Calculated properties

HISS gives the (11-20) surface of KCuTe (space group P-6m2) (11.0 Å film) an EA of 2.26 eV.

r2SCAN meta-GGA gives a Bi-for-Gd substitution in A-type gadolinium oxide (substitution level 1/12) a net spin magnetisation per cell of 77 μ_B and a largest local magnetic moment (spin contribution) of 6.751 μ_B.

DFT (PBEsol) gives a (001) slab of CoNi2 (~12 Å thick ({111} of the parent cubic lattice), outermost Ni replaced by Pt) a DOS within ~0.2 eV of EF of 1.093 states/eV per atom, a spin polarisation of the electronic states near the Fermi level of -69.12 % and a largest local magnetic moment (spin contribution) of 1.843 μ_B.

DFT (PBEsol) gives a Ni-for-Ge substitution in hexagonal germanium dioxide (16.7% Ni-doped) (remark: doubtful) a calculated largest spacing between adjacent energy levels near the Fermi level of 1.173 eV. As measured, undoped GeO2 (hexagonal, quartz type, P3121) has a band gap of 6.6 eV.

PET-OMat-S (machine-learned potential) gives a neutral Pd-on-S antisite (next to 1 Ag and 3 V) in V2PdAgS4 (space group P-3m1) (32-atom cell, from the pure elements) a defect formation enthalpy ΔHf of 2.86 eV.

DFT (PBEsol) predicts that the (110) surface of CrMo3Nb4 (space group No. 123) (4.5 Å thin film) has a WF of 4.47 eV.

HSE06 hybrid DFT gives the (110) surface of CuNiRu2 (space group No. 123) (5.4 Å thin film) a DOS within ~0.2 eV of EF of 0.919 states/eV per atom.

r²SCAN+D3(BJ) predicts that the (100) surface of Al4AsGaP4 (space group No. 44) (7.8 Å thin film) (remark: doubtful: it includes the strain energy of another functional's geometry) has a surface energy σ of 1.11 J/m^2.

DFT (PBEsol) gives BBa4O7 (space group No. 1) (middle pair) a pair binding energy (negative = bound) of -0.854 eV.

r2SCAN meta-GGA gives melilite-type CuO7Si2Sr2 an E_f of -2.82 eV atom⁻¹.

BEEF-vdW predicts that tavorite FLiNiO4S has a largest local magnetic moment (spin contribution) of 1.657 μ_B.

r2SCAN meta-GGA predicts that Rh substituting for Co (next to 6 Co, 3 Ni and 3 Pd) in Co2Pd2Ni3 (space group R3m) (25% Rh) has a spin polarisation of the electronic states near the Fermi level of -59.61 %, a net spin magnetisation per cell of 12.3 μ_B and a largest local magnetic moment (spin contribution) of 2.099 μ_B.